a 2-atom Fe cluster on Ru(0001), with a full layer of H in fcc hollows, lowest form found, including any reaction with the surface by RPBE (remark: the same calculation in r2SCAN+rVV10 missed its lab check; it reacts with the surface, and a lower structure may well be missing) -> binding energy per atom against isolated adatoms (positive if bound) 0.65 eV, energy per atom relative to the bulk metal 0.96 eV, binding energy per atom against free atoms (positive if bound) 3.31 eV
unfunctionalized (10-10) face of ZnO in the wurtzite structure, surface O atom (bonded to 4 Zn; level with the adsorbate-free surface's top heavy atom) beside reacted ClF3 (split into ClF2 (on O and Zn) and F (on Zn)), coverage 0.75 per nm² by r²SCAN+rVV10 (remark: other products may be lower) -> shortest bond length O-Zn 1.92 Å, longest bond length O-Zn 2.24 Å
GaN (gallium nitride), S–Mn complex (S_N–Mn_Ga), net spin 4 μB at charge +1 and 5 μB at charge 0, in a metastable form at charge +1 by DD-r²SCAN + one-dimensional multiphonon theory with HSE06 coupling (remark: the carrier changes its orbital on the way; other routes probably dominate; such values missed their lab check badly, and real capture can be far faster) -> direct multiphonon capture cross-section at 300 K (electron capture at charge +1) 1.5e-21 cm²
yttrium and molybdenum co-doped ZrO2, monoclinic P21/c polymorph, 6.25% and 3.12% of cation sites respectively, stress-free, one quasi-random Zr29Y2MoO64 cell by LDA (remark: not checked against measurements) -> energy relative to the polar Pca21 phase -32.0 meV per formula unit
gaseous Ru(allyl)(CO), name: (allyl)(carbonyl)ruthenium by G0W0@ωB97X-D3(BJ)//ωB97X-D3(BJ) (remark: not checked against measurements) -> binding energy of occupied level 7 (counted from the highest, with levels of like energy grouped) 9.4 eV, binding energy of occupied level 8 (counted from the highest, with levels of like energy grouped) 9.6 eV, binding energy of occupied level 9 (counted from the highest, with levels of like energy grouped) 11.3 eV, binding energy of occupied level 10 (counted from the highest, with levels of like energy grouped) 13.4 eV, binding energy of occupied level 11 (counted from the highest, with levels of like energy grouped) 13.6 eV, binding energy of occupied level 12 (counted from the highest, with levels of like energy grouped) 14.7 eV
the reaction cyclo[C(CH3)(SiI2)CHCHCHCH]* → (MeCp)* + SiI2* on Si-terminated HfSi(210) (axes b < c < a) by harmonic transition-state theory on rev-vdW-DF2 (remark: this method missed its lab check on barriers) -> log10 of the forward rate constant in s⁻¹ (200 °C) 3.9, log10 of the forward rate constant in s⁻¹ (300 °C) 5.6, log10 of the forward rate constant in s⁻¹ (400 °C) 6.8, log10 of the backward rate constant in s⁻¹ (300 °C, per site at unit coverages) 0.3
aqueous [Cu(C6H8N3O2)(H2O)4]⁺, octahedral, doublet, ligand bound by 1 amine N and 1 ring N, protonated at ring N; ligand, in any protonation state: L-histidinate by B3LYP-D4/C-PCM with no outer waters -> O-H bond length of the most positive H 0.971 Å, zero-point energy 655.9 kJ/mol, coordination number of Cu 6
clean GaN(10-10) surface with one substitutional magnesium atom at the nearest like top-layer site not directly bonded to the reacting site, reaction Ga(CH3)3(g) → Ga(CH3)2* + CH3* (dissociative adsorption; Ga(CH3)2 goes to the N atom and CH3 to the Ga atom) at two bonded surface atoms (bare Ga and bare N), 1.32 nm² cell by transition-state theory on HSE06-D3(BJ)//r²SCAN+rVV10 (remark: r2SCAN+rVV10 missed its lab check on barriers; a lower path may exist) -> log10 of the rate constant of crossing the barrier in s⁻¹ (from the adsorbed state, 700 °C) 12.4, log10 of the rate constant of crossing the barrier in s⁻¹ (from the adsorbed state, 900 °C) 12.5, log10 of the rate constant of crossing the barrier in s⁻¹ (from the adsorbed state, 1100 °C) 12.5
a-InZnO (In:Zn = 1:2), Zn atom (bonded to 4 O; 2.73 Å from the defect) at an O vacancy holding two H (charge +2; as one H on metal and a hydroxyl; the missing O was bonded to 1 In and 3 Zn; nearest metals Zn at 1.7 Å, In at 1.9 Å, Zn at 2.2 Å, Zn at 2.7 Å and In at 3.3 Å) by HSE06 on r²SCAN geometries (remark: such values missed their lab check; a learned potential made the glass; the sign means little, as η is near 1) -> quadrupole coupling C_Q of ⁶⁷Zn 11.3 MHz
reaction Co(acac)3(g) + 1/3 Si3H8(g) → CoSi(s) + 9/2 C2H4(g) + 6 CO(g) + 17/6 H2(g), acac: acetylacetonate by optB88-vdW//rev-vdW-DF2 (remark: this method missed its lab check, putting depositions too far uphill) -> electronic reaction energy 9.68 eV, reaction free energy with each gas at 1 bar (200 °C) -0.18 eV, reaction free energy with each gas at 1 bar (300 °C) -1.99 eV, reaction free energy with each gas at 1 bar (400 °C) -3.78 eV
MgO (magnesium oxide), vacancy–Ti complex (v_Mg–Ti_Mg), charge -1, spin 1/2, about Cs symmetry, nucleus: O with 1 Ti at 1.95 Å and 4 Mg at 2.01 to 2.15 Å, 1.95 Å from the atom with the most spin by HSE06 -> principal ¹⁷O hyperfine value (smallest in size) 1.46 MHz, principal ¹⁷O hyperfine value (middle in size) 3.47 MHz, principal ¹⁷O hyperfine value (largest in size) 5.03 MHz, core-polarization part of the isotropic ¹⁷O hyperfine coupling -1.45 MHz
gas-phase oxidative addition of GeH4 to RhCl(CO)2 to form RhH(GeH3)Cl(CO)2 by PBE0-D3(BJ)//ωB97X-D3(BJ) (remark: the same calculation in ωB97M-V missed its lab check on activation energies) -> transition-state enthalpy at 298 K (relative to the separated reactants, singlet path, step 2 of 2) -72.1 kJ/mol
gas-phase oxidative addition Rh(EtCp) + H2S → RhH(EtCp)(SH) by PBE0-D3(BJ)//ωB97X-D3(BJ) (remark: the same calculation in ωB97M-V missed its lab check on activation energies) -> transition-state enthalpy at 298 K (relative to the separated reactants, triplet path, step 1 of 2) -100.6 kJ/mol
interstitial H in amorphous Ga-Sn oxide (Ga:Sn = 1:1) by HSE06 (relaxed in HSE06) (remark: a learned potential made the glass; not checked against measurements; some of its traps are shallow in r2SCAN, and may ionise in a larger cell) -> standard deviation over sites of the energy as a hydroxyl beside two trapped electrons less that as a hydride (charge -1) 0.44 eV
the gas-phase dissociation SiF4(NHMe2) → SiF3(NHMe2) + F by CCSD(T)//ωB97X-D3(BJ) (remark: not checked against measurements) -> bond dissociation energy at 0 K 6.90 eV
TaN(001)/a-HfO2/TaN(001) stack with 4.8 extra O atoms per nm², Hf atom (bonded to 5 O at 2.03 to 2.29 Å and 1 N at 2.14 Å; bonded to the added N; 3.0 Å into the amorphous HfO2 from the electrode's outer plane) at N on O's site (2.1 Å into the amorphous HfO2 from the electrode's outer plane) in a stack by LAK ΔSCF on r²SCAN geometries (remark: atoms' shifts narrowly missed their lab check; one small model of the interface; the stack has a lower, rebuilt form; includes a wider rearrangement of the stack; without the defect, a final state screened by an electron from the metal, up to 1 eV under the poorly screened one; a final state screened by an electron from the metal, up to 1 eV under the poorly screened one; the frozen core made Hf's shifts 21% too large in test molecules) -> core-level Hf 4f binding-energy shift (relative to the same atom without the defect) -0.40 eV